Simulation summary

hexagonal Ga1 Ti2 (P63/mmc, hexagonal) by r2SCAN => ε2^inter(0.5 eV) 42, ε2^inter(0.75 eV) 41, ε2^inter(1 eV) 26, ε2^inter(1.25 eV) 24, ε2^inter(1.5 eV) 30, ε2^inter(2 eV) 24
monoclinic Bi1 F5 Zn1 (C2/c, monoclinic) by r2SCAN => absolute value of the nuclear quadrupole coupling constant of zinc 20.9 MHz, highest Zn NQR frequency 6.21 MHz
orthorhombic Ag1 Ba1 Ca2 (Cmcm, orthorhombic) by r2SCAN => net magnetization 0.07 Bohr magnetons per atom
monoclinic Se3 Ti2 (C2/c, monoclinic) by r2SCAN => maximum ρλ over the transport axes 93.8 ×10⁻¹⁶ Ω m²
orthorhombic Ga2 In1 La8 (Immm, orthorhombic) by r2SCAN => absolute value of the nuclear quadrupole coupling constant of gallium 15.0 MHz, highest Ga NQR frequency 7.70 MHz
tetragonal Mn1 Ni1 O6 Te1 (P42nm, tetragonal) by r2SCAN+U => m(Ni) 1.66 μB, m(Mn) 2.75 μB
γ-K5YbMo4O16 by HSE06 => theoretical band gap Eg 4.67 eV
Nb2Mn (I4/mmm) by r2SCAN => CIELAB lightness L* 85, a* value -1, b* value 1, C* value in CIELAB color space 1
η-Ti4Zn2N by r2SCAN => CIELAB lightness L* 78, a* value 0.00, b* value -3, C* value in CIELAB color space 3
rhombohedral O11 P2 Sr1 Ta2 (R-3m, rhombohedral) by r2SCAN shifted to the HSE06 gap => photon energy at which the direct absorption coefficient reaches 1 μm⁻¹ 4.53 eV, theoretical blueshift of the absorption onset from the bandgap 0.30 eV, photon energy at which the direct absorption coefficient reaches 10 μm⁻¹ 4.94 eV, α_direct at λ = 589 nm 0.00 per μm, ideal solar conversion efficiency of a 0.5 micron thick PV cell without phonon-assisted absorption 0.0 %
orthorhombic Ir1 Mn1 Pt1 Rh1 (Pmmm, orthorhombic) by r2SCAN => per-atom electron population of the occupied Pt(5d) states 8.9, platinum 5d band centre (filled states only, Fermi level at zero) -4.00 eV
triclinic Cu1 O3 Pd1 (P-1, triclinic) by r2SCAN+U => largest spin magnetic moment in an atom-centered sphere 0.65 μB
BiMgAuTe3 (P21/m) by r2SCAN+rVV10 => theoretical energy gap including spin-orbit interaction 0.00 eV
monoclinic Br5 C2 Pu4 (C2/m, monoclinic) by r2SCAN+rVV10 => net magnetization 1.91 Bohr magnetons per atom
monoclinic Gd1 O12 P4 Rb1 (P21/c, monoclinic) by r2SCAN => per-atom electron population of the occupied P(3p) states 1.1, VBM-referenced center of mass of the occupied P 3p partial DOS -5.40 eV, per-atom electron population of the occupied O(2p) states 5.0, VBM-referenced center of mass of the occupied O 2p partial DOS -2.63 eV
fluckite CaMn(HAsO4)2·2H2O by r2SCAN+U+rVV10 => stiffness coefficient c45 -1.5 GPa, stiffness coefficient c46 0.6 GPa, stiffness coefficient c56 1.7 GPa
monoclinic Sc4 Sn1 Te4 (C2/m, monoclinic) by r2SCAN+rVV10 => stiffness coefficient c11 78.6 GPa, stiffness coefficient c12 34.1 GPa, stiffness coefficient c13 25.8 GPa, stiffness coefficient c22 87.8 GPa, stiffness coefficient c23 21.3 GPa, stiffness coefficient c33 103 GPa
cubic Ru1 Y2 Zn1 (Fm-3m, cubic) by r2SCAN => ε2^inter(3 eV) 9.8, ε2^inter(5 eV) 11
hexagonal Au1 In1 Sc1 (P-62m, hexagonal) by r2SCAN => stiffness coefficient c11 188 GPa, stiffness coefficient c12 73.1 GPa, stiffness coefficient c13 76.3 GPa, stiffness coefficient c33 127 GPa, stiffness coefficient c44 67.2 GPa
Ta2VRu5 (Pbam) by r2SCAN => total DOS at the Fermi energy calculated with SOC 0.36 per eV per atom, cohesion energy calculated with SO coupling 6.66 eV atom⁻¹
tetragonal Al2 Co1 Ir2 Ti2 V1 (P-4m2, tetragonal) by r2SCAN => formation energy -0.88 eV atom⁻¹
trigonal Br4 Cl3 Cr3 S1 (P3m1, trigonal) by r2SCAN+U+rVV10 shifted to the HSE06 gap => ordinary-ray index of refraction at a wavelength of 589 nm 2.42, refractive index along the c axis at 589 nm 2.25
tetragonal Ag1 Pd6 Sb1 (P4/mmm, tetragonal) by r2SCAN => ε1 at 633 nm -9.5, dielectric loss factor ε″ at 633 nm wavelength 22
monoclinic Co3 La8 Rh1 (Cm, monoclinic) by r2SCAN => shortest La–Co bond length 2.40 Å, shortest La–Rh bond length 2.71 Å